crystal  symmetry  functional  remark  result
Al5MoNiTi  No. 25  TPSS  doubtful: it includes the strain energy of another functional's geometry  enthalpy of formation -0.35 eV/atom
C6Br4O6Ru2  C2/m  r2SCAN+D3(BJ)  -  average volume per atom 19.3 A^3/atom